Formula  Space group  Case  Theory  Strain energy per atom [meV/atom]  ⟨σ_∥⟩ (tension positive) [GPa]
Ge3Br2I4  P-3m1  under biaxial strain of -2% in the (0001) plane  optB88-vdW  4.190  -0.977